1. low-density non-crystalline InGaZnO$_4$ (mass density 4.75 g/cm³), O atom (bonded to 2 In and 2 Zn; 2.83 Å from the defect) at an O vacancy holding one H (charge -1; as H on metal; the missing O was bonded to 1 In and 3 Zn; nearest metals Zn at 1.7 Å, In at 2.0 Å, Zn at 2.3 Å, Zn at 3.1 Å and Zn at 3.2 Å): r2SCAN (remark: not checked against measurements; a learned potential made the glass; it may ionize in a larger cell; metals trap two of the electrons, and in HSE06 such forms are almost never as stable as charge +1; without the cell's charged background, about 0.2 eV higher per unit of positive charge; with the core hole its sign may differ) initial-state O 1s core-level shift (CLS) from the mean O binding energy in the defect-free film 0.26 eV, defect-induced initial-state shift in the O 1s binding energy of the same atom 0.42 eV